Calculated properties

DFT (PBEsol) predicts that a single adatom of W on Mo(110) with one quarter of its top-layer sites taken by Zr (remark: not checked against measurements; the added element's arrangement is assumed) has a surface migration energy by the hopping mechanism, easiest direction of 2.115 eV.
RPBE predicts that a single adatom of Co on Ru(0001) with one quarter of its top-layer sites taken by Cr (remark: not checked against measurements; a lower route may have been missed; the added element's arrangement is assumed) has a surface migration energy by the hopping mechanism, easiest direction of 0.370 eV.
r2SCAN+rVV10 gives an Os monomer on Pt(111) (remark: this method missed its lab check on barriers) a surface migration energy by the hopping mechanism, easiest direction of 0.359 eV.
DFT (PBEsol) gives a single Ti adatom on Ir(111) under 3% of biaxial compression (remark: not checked against measurements) a surface migration energy by the hopping mechanism, easiest direction of 0.340 eV.
RPBE predicts that a single H adatom on Pd(100) (remark: the same calculation in r2SCAN+rVV10 missed its lab check on barriers; the saddle is unconfirmed; the slab's magnetism may be an artefact) has a surface migration energy by the hopping mechanism, easiest direction of 0.033 eV.
DFT (PBEsol) predicts that Au/Cu(110) (single adatom, 1.5% biaxial compression) (remark: not checked against measurements) has a surface migration energy by the hopping mechanism, easiest direction of 0.426 eV, a hopping diffusion barrier along the second easiest direction of 1.096 eV and an exchange diffusion barrier with a surface atom of 0.321 eV.